{"formula": "short-circuited TiN(111)/Hf0.5Zr0.5O2(001)/TiN(111) capacitor with a polar Pca2_1 film and Ti-terminated electrodes", "case": "8 cation planes thick, ordered alloy, rock-salt TiN strained to fit the film, abrupt single-domain model, polarization counted from cubic fluorite, with 1 O added for each outermost cation at its top interface, at the bottom electrode", "xc": "TASK on r2SCAN+rVV10 geometries", "remark": "the same calculation in r2SCAN+rVV10 missed its lab check; a band edge is near the Fermi level in r2SCAN+rVV10, so carriers may spill into the film; electrons in the film probably pin an interface's barrier; includes any change in the interface's bonding", "ferroelectric modulation of the electron barrier height (polarisation away from minus towards the electrode) [eV]": 0.56}
{"formula": "orthorhombic (Pca2_1) Hf0.5Zr0.5O2(001) ferroelectric capacitor with Mo(110) electrodes at zero bias", "case": "8 cation planes thick, ordered alloy, bcc Mo strained to fit the film, abrupt single-domain model, polarization counted from cubic fluorite, with 1/2 H added for each outermost cation at its top interface, at the top electrode", "xc": "TASK on r2SCAN+rVV10 geometries", "remark": "the same calculation in r2SCAN+rVV10 missed its lab check; includes any change in the interface's bonding", "ferroelectric modulation of the electron barrier height (polarisation away from minus towards the electrode) [eV]": -0.46}